crystal	symmetry	case	functional	remark	result
InLaYZn	F-43m	-	MACE-MPA-0 (machine-learned potential)	-	lowest zone-center optical phonon frequency (negative if imaginary) 79.84 1/cm
Au9Nb2Ti	P-3m1	-	r2SCAN+D3(BJ)-ATM	-	formation energy per atom 0.1 eV per atom
AgAuRhY	Pmmm	-	MACE-MPA-0 (machine-learned potential)	without LO-TO splitting	ω_max(Γ) 178 1/cm
Ag4Au3CuSb4	I-42m	-	PET-MAD-S 1.6 (machine-learned potential)	-	bulk modulus 73 GPa
CrMnNb2	Fm-3m	-	HSE06	-	calculated band-gap energy 0.0 eV
Cs2GeS3	C2/m	-	r²SCAN	-	formation energy per atom -1.2 eV per atom
C2CsPdRb	P3m1	-	PET-OMAD-S (machine-learned potential)	-	lowest zone-center optical phonon frequency (negative if imaginary) 36.41 1/cm
rutile iridium oxide	-	uniaxial strain ∥ [001]: +3%	HSEsol+SOC	-	DOS within ~0.2 eV of EF 0.266 states/eV per atom
AgMgScTe3	Cm	-	HSE03	without LO-TO splitting	ω_max(Γ) 256 1/cm
BeS2Se3Zn4	R3m	-	SG4	-	calculated direct gap Eg,dir 1.639 eV
diamond-structure lead	Fd-3m	-	SG4	-	DOS within ~0.4 eV of EF 0.296 states/eV per atom
Al2CdCl8Zn	P1	-	TASK	-	calculated direct gap Eg,dir 4.894 eV